DFT results

| Formula | System | Theory | Remark | Energy barrier for three-dimensional migration [eV] |
|---|---|---|---|---|
| 3C-carborundum | Zr diffusing interstitially, q=+2 | r2SCAN meta-GGA | If the spin changes on the way, to 2 unpaired electrons, the barrier in r2SCAN could be as low as 1.84 eV | 1.96 |